According to r2SCAN, the (101̄4) facet of Al1 Mg1 O4 Sc1 (R3m) (remark: may be polar) has an E_surf of 1.66 J/m^2.

According to PBEsol, the (0001) facet of Bi1 Fe3 Sb2 Ta3 (P3m1) (spin-unpolarized) (remark: may be polar) has an E_surf of 1.93 J/m^2.

According to r2SCAN, the (100) facet of As2 Hg1 Sn1 (I4̄2d) has an E_surf of 0.56 J/m^2.

At the r²SCAN+rVV10 level, the (213̄1) facet of Ca3 La1 Sb3 (R3c) shows an E_surf of 0.89 J/m^2.

At the PBEsol level, the (011̄2) facet of Hf3 O1 (R3̄c) shows an E_surf of 2.26 J/m^2.

According to r2SCAN, the (112̄0) facet of Ca1 O12 Pt1 W3 (R3̄) (remark: perhaps lowered by a distortion) has an E_surf of 0.67 J/m^2.

At the r2SCAN level, the (001) facet of Ga1 Hf3 Si1 Ta1 (C2) shows an E_surf of 2.68 J/m^2.

According to r2SCAN, the (0001) facet of Ca1 Co4 Nd2 Sr1 (P3m1) has an E_surf of 0.34 J/m^2.

According to r2SCAN, the (101̄0) facet of Na1 Se3 Ti2 (P6₃/mmc) has an E_surf of 0.60 J/m^2.

According to r²SCAN+rVV10, the (311) facet of sulvanite-type copper tantalum selenide (remark: may be polar) has an E_surf of 0.79 J/m^2.

At the r2SCAN level, the (211) facet of Hg1 Pb1 Pd2 (Fm3̄m) shows an E_surf of 0.73 J/m^2.

According to r2SCAN, the (100) facet of B1 calcium telluride has an E_surf of 0.35 J/m^2.

According to r2SCAN, the (111̄) facet of Ca2 Fe2 Na1 Nb2 O12 Y1 (Cc) has an E_surf of 1.24 J/m^2.

At the r2SCAN level, the (0001) facet of B4 Co3 Sc4 (P6/mmm) shows an E_surf of 1.93 J/m^2.

According to r2SCAN, the (131) surface of CoPd5Ge2Si (Amm2) has an E_surf of 1.33 J/m^2.

At the r²SCAN+rVV10 level, the (010) facet of Bi1 In2 Sb1 (Cmmm) (remark: perhaps lowered by a distortion) shows an E_surf of 0.37 J/m^2.